{"compound": "orthorhombic Ga2Al5P7", "space_group": "#44", "system": "point defect Al_{i} (q = 0), 28 atoms per supercell, pure elements as reference", "method": "DFT (LDA)", "remark": "doubtful: it includes the strain energy of another functional's geometry", "E_form [eV]": 3.41}
{"compound": "trigonal PtPd2Ag3", "space_group": "#164", "method": "WC", "density of states within about 0.4 eV of the Fermi energy [states/eV per atom]": 0.689}
{"compound": "tetragonal Hf3Ti2N5", "space_group": "#139", "system": "point defect V_{Hf} (q = 0) (site 2 of 2), supercell of 50 atoms", "method": "DFT (r2SCAN)", "mean radial shift ⟨Δr⟩ of the defect's first neighbours (negative if inward) [Å]": 0.087, "largest displacement of a host atom [Å]": 0.159}
{"compound": "orthorhombic TaNi5", "space_group": "#65", "method": "PET-OMat-S (machine-learned potential)", "Voigt–Reuss–Hill shear modulus [GPa]": 90.61, "E_Hill [GPa]": 237.0, "ν (Hill average)": 0.308, "polycrystalline longitudinal sound velocity [km s⁻¹]": 5.418, "aggregate shear-wave velocity VS [km s⁻¹]": 2.853, "Debye temperature from elastic wave velocities [K]": 417.2}
{"compound": "tetragonal Ni7As2Te(100)", "space_group": "#139", "system": "film thickness 7.6 Å", "method": "DFT (r2SCAN)", "average nearest-neighbour interatomic distance [Å]": 2.339, "height difference between the highest and lowest nuclei in the film [Å]": 8.188, "shortest interatomic distance [Å]": 2.263}
{"compound": "orthorhombic In4GeS3", "space_group": "#59", "method": "DFT (r2SCAN)", "E_form [eV per atom]": -0.43}
{"compound": "orthorhombic ZrIBr2", "space_group": "#38", "method": "HSE06+D3(BJ)", "calculated widest DOS gap near the Fermi level EF [eV]": 0.908, "calculated HOMO-LUMO gap [eV]": 0.738}
{"compound": "rhombohedral BaIrNiCu", "space_group": "#160", "method": "hybrid DFT (HSE06)", "density of states within about 0.4 eV of the Fermi energy [states/eV per atom]": 0.294}
{"compound": "tetragonal TiTaSb", "space_group": "#139", "method": "BEEF-vdW", "remark": "doubtful: it includes the strain energy of another functional's geometry", "E_form [eV per atom]": -0.28}
{"compound": "hexagonal FrMnBr3", "space_group": "#194", "method": "DFT (PBEsol)", "remark": "not the ground state; doubtful", "hole eff. mass (directional harmonic avg.) [m_0]": 1.140}
{"compound": "CdHgZnSe3", "space_group": "Cm", "system": "(010) surface, 10.5 Å film", "method": "hybrid DFT (HSE06)", "calculated smallest direct gap [eV]": 1.821}
{"compound": "triclinic PbCd2Hg2Se5", "space_group": "#1", "method": "evGW0@r²SCAN", "remark": "doubtful: the k-mesh, or the interpolation on it, may be too coarse", "calculated widest DOS gap near the Fermi level EF [eV]": 1.443, "calculated HOMO-LUMO gap [eV]": 1.443}